Computed values

At the HSE06-D3(BJ)//r2SCAN+rVV10 level, the etch step *AsH2 + *AsH → *As + AsH3(g) (AsH3 forming from AsH2 and a neighbouring AsH; once the site has reacted with 3 HCl) on unpassivated GaAs(110) surface (1.35 nm² slab model) (remark: not checked against measurements; the initial surface may have a lower form) shows an activation barrier of 1.74 eV.

At the r2SCAN+rVV10 level, the band of the bend of OH bonded to Si (mixed with the motion of the slab's own bonds; the 3rd highest in wavenumber of 3 such; one mode per cell) at the reacting site before the step O-H* + SiMe3(NEt2) → O-SiMe2(NEt2)* + CH4 on amorphous SiO$_{2}$ surface carrying 4.1 × 10¹⁴ OH/cm² (A$_{cell}$ = 1.5 nm²) (remark: one small patch, and a learned potential made the glass; less sure, as it couples to atoms that were held) shows a share of the named motion in the band of 69 %.

At the r2SCAN meta-GGA level, migration of the N interstitial in tantalum silicide (TaSi$_{2}$) (P6$_{2}$22) (at the energy maximum along the (001) in-plane migration path, 1 Si and 2 Ta around N) shows a vibrational energy ħω of N in the fixed host (lower of two modes across the path) of 84 meV and a vibrational energy ħω of N in the fixed host (higher of two modes across the path) of 87 meV.

According to optB88-vdW//rev-vdW-DF2, iodine-assisted abstraction CH$_{3}$OH* + I* → CH$_{3}$O* + HI* on Mo(321) precovered with 5.4 I per nm² (lateral cell area: 1.11 nm²) (remark: the same calculation in rev-vdW-DF2 missed its lab check on clean surfaces' barriers; it binds differently on the clean surface) has an energy of the transition state less that on the clean surface, both relative to the gas of 1.50 eV.

At the LC-ωPBE-D3(BJ)/SMD//B3LYP-D4 level, Si–O bond cleavage in Si(OH)$_{3}$-OAs(OH)$_{2}$ (a cluster model of As-doped oxide) by H$_{2}$F$_{3}$⁻ in aqueous solution (3 additional explicit H₂O, etchant at 1 mol L⁻¹, associative reaction path) (remark: this method missed its lab check; the change with temperature is unreliable) shows a log10 of the Eyring rate per bond in s⁻¹ (80 °C, 1 mol/L of etchant) of 2.8.

According to PBE0-D3(BJ) on r2SCAN+rVV10 geometries, one H2O molecule in amorphous ZnSnO3 (at one cell's bottleneck, in a ring of 3 Sn, 2 Zn and 5 O atoms, centred 1.67 Å from the nearest atom of the undisturbed glass, closest contact H to O 1.27 Å) (remark: not checked against measurements; a learned potential made the glass; bonds of the glass change; for the intact gas, which may also react with the glass; the energy may include a settling of the glass; a lower site may be missing) has a barrier to diffusion (highest point of the easiest path through the glass, relative to the lowest site) of 2.96 eV.

According to r2SCAN ΔSCF, Si$_\text{Al}$–O$_\text{i}$ in α-Al$_{2}$O$_{3}$ (R$\bar{3}$c) (charge -3, atom: O with 4 Al at 1.77 to 2.02 Å and 3 O at 2.15 to 2.30 Å, part of the defect) (remark: such values missed their lab check) has a core-level O 1s binding-energy shift (relative to the perfect crystal) of -2.55 eV, an initial-state part of the O 1s shift (relative to the perfect crystal) of -2.51 eV and a final-state (screening) part of the O 1s shift (relative to the perfect crystal) of -0.04 eV.

According to rev-vdW-DF2, the reaction HCOOH* → HCO* + OH* on Rh(111) precovered with 3.0 PF3 per nm² (1.01 nm² cell) (remark: this method missed its lab check on clean surfaces' barriers; the barrier may be too high, as the path starts above the reactants' lowest state; the clean surface's value is doubtful) has an energy of the transition state less that on the clean surface, both relative to the gas of 0.01 eV.

At the HSE06 hybrid DFT level, the Cr$_\text{Sn}$ defect in rutile SnO$_{2}$ (lowest-energy structure taken separately for each charge) (remark: the spin is unsure; the supercell may bias an open shell's anisotropy; not checked against measurements) shows a change in formation energy at a hydrostatic volume change of -1.5% (charge +1, Fermi level at the valence band top) of -195 meV, a change in formation energy at a hydrostatic volume change of +1.5% (charge +1, Fermi level at the valence band top) of 174 meV, a change in formation energy at -2% biaxial strain in the (001) plane (charge +1, Fermi level at the valence band top) of -326 meV, a change in formation energy at +2% biaxial strain in the (001) plane (charge +1, Fermi level at the valence band top) of 173 meV, a change in formation energy at -1% strain under uniaxial stress along [100] (charge +1, Fermi level at the valence band top) of -30 meV and a change in formation energy at +1% strain under uniaxial stress along [100] (charge +1, Fermi level at the valence band top) of 25 meV.

At the LAK on r2SCAN geometries level, an O atom (bonded to 1 Ga and 2 Zn; 2.56 Å from the defect) at interstitial H (charge -1; as a hydroxyl; nearest metals Ga at 2.3 Å, Ga at 2.5 Å, Ga at 2.5 Å, Zn at 3.0 Å and Zn at 3.5 Å) in amorphous Ga-Zn oxide (Ga:Zn = 1:2) (remark: such values missed their lab check; a learned potential made the glass; metals trap two of the electrons, and in HSE06 such forms are almost never as stable as charge +1) shows a quadrupole coupling C_Q of ¹⁷O of 4.23 MHz.

According to PBEsol on HSE06 geometries, C on Si's site next to Cl on C's site in 4H-SiC (P63mc) (4H polytype, charge +2, spin 1/2, on the hexagonal site of Si and the quasi-cubic site of C, about Cs symmetry, nucleus: Si with 4 C at 1.90 to 1.98 Å, 3.2 Å from the atom with the most spin) has a net spin on the atom (in its Voronoi cell) of 0.040 electrons.

At the rev-vdW-DF2//r2SCAN+rVV10 level, the reaction Bi (adatom) + As (top layer) → Bi (top layer) + As (adatom) (incorporation of an adatom) on clean GaAs(110) surface (lateral cell area of 1.35 nm²) (remark: not checked against measurements) shows an incorporation energy (negative if favourable) of 0.61 eV.